Relaxed structures from a DFT study of the reaction W-O + HBr → W-Br + H-O of one molecule with one W-O bond in amorphous WO3

They can include metastable forms, forms that only their symmetry keeps from distorting, and reference structures, such as a clean host or a free molecule. Many lattices were held, and may come from another functional. Learned potentials proposed many of the starting structures, and made any amorphous part.

A cell of the film after the gas was taken out (81 O and 27 W atoms), relaxed in r2SCAN+rVV10:
108
Lattice="12.829 -0.6131 0.3698 -0.6221 13.4066 -0.1375 0.381 -0.1346 13.0715" pbc="T T T"
O 5.016 0.049 0.195
O 6.471 2.135 0.247
O 1.462 8.711 0.436
O 5.086 10.677 0.46
O 9.047 1.344 0.595
W 10.428 0.05 0.733
W 8.047 2.943 0.824
O 8.855 7.265 0.806
O -0.126 10.853 1.042
O 2.156 6.103 1.125
W 10.189 8.287 1.106
O 11.011 12.175 1.343
O 6.219 7.38 1.382
O 3.896 8.431 1.462
O 2.861 11.687 1.509
O 7.02 4.481 1.577
W 5.712 1.15 1.816
W 2.282 7.641 1.841
O 8.392 12.371 1.798
O 9.768 9.783 2.039
O 7.098 9.968 2.152
O 9.376 3.378 2.269
W 5.552 9.007 2.325
O 10.795 0.962 2.527
W 6.527 5.953 2.513
O 11.001 7.427 2.477
O 5.013 13.015 2.511
O 7.13 1.832 2.618
O 4.307 2.037 2.551
O 0.748 8.171 2.801
W 11.576 11.16 2.834
O 4.561 10.389 3.073
W 8.25 11.196 3.132
O -0.126 12.814 3.186
O 5.007 5.494 3.387
W 3.273 11.722 3.376
W 10.311 2.391 3.489
O 2.961 7.112 3.528
O 3.137 0.078 3.631
O 7.816 6.262 3.587
O 5.736 8.164 3.799
O 11.837 9.537 3.803
O 10.023 11.614 3.777
O 1.981 10.76 3.916
O 11.793 3.222 4.184
W 12.068 7.729 4.237
O 7.206 12.015 4.195
W 3.369 1.786 4.337
O 3.673 3.608 4.463
O 1.505 5.102 4.528
W 3.248 5.497 4.476
O 12.034 5.833 4.453
O 8.294 9.617 4.491
O 9.281 1.91 4.751
O 1.656 1.889 4.886
O 4.221 12.2 4.973
O 10.295 7.654 5.157
O 0.038 8.582 5.421
O 11.868 0.436 5.668
O 4.315 1.245 5.7
W 12.26 4.441 5.675
W 8.844 8.539 5.795
O 3.853 9.204 5.943
O 3.632 5.998 6.048
O 0.194 3.536 6.245
O 11.538 10.662 6.196
W 0.262 1.679 6.294
O 7.604 7.471 6.258
O 10.713 4.417 6.382
O 0.156 6.298 6.589
O 2.134 11.305 6.688
W 4.402 12.917 6.682
O 1.27 0.331 7.019
O 6.503 0.291 7.078
O 9.333 9.503 7.284
W 3.204 9.991 7.302
O 4.668 11.292 7.509
W 0.157 7.87 7.567
O 1.737 8.719 7.617
W 11.054 10.335 7.789
O 3.737 0.095 8.027
O 11.632 8.512 8.031
O 10.026 12.014 8.012
O -0.243 11.64 8.23
O 12.111 1.181 8.346
W 1.445 12.63 8.395
O 3.863 9.254 8.994
O 0.027 7.196 9.123
W 11.04 -0.009 9.269
O 2.281 11.271 9.275
O 1.645 0.293 9.784
O 9.606 0.723 9.828
O 10.317 10.154 9.891
O 11.21 12.567 10.481
W 3.248 9.814 10.648
O 1.455 9.221 10.892
O 4.431 11.257 11.106
W 10.712 10.741 11.513
O 4 8.616 11.597
O 12.452 10.482 11.896
O 2.427 10.92 12.321
O 9.638 12.063 12.355
O 10.11 9.39 12.495
O 8.981 3.687 12.558
W 0.791 9.784 12.623
O 11.985 0.762 12.906
O 12.148 8.038 13.023
W 4.225 11.606 12.971
